Simulation summary

formula, symmetry, method, calculated energy gap [eV]
MgScCuAg3, R3m, HSE, 0.00